With GFN1-xTB (tight binding), we obtain for Al2Ga2As3Sb (Cmm2, no. 35) a Hill shear modulus of 22.66 GPa, a Young's modulus (Voigt–Reuss–Hill average) of 60.41 GPa, a Hill-averaged Poisson ratio of 0.333, an empirically estimated Vickers hardness of 3.422 GPa, an isotropic aggregate V_P of 4.393 km/s and a polycrystalline transverse sound velocity of 2.199 km/s.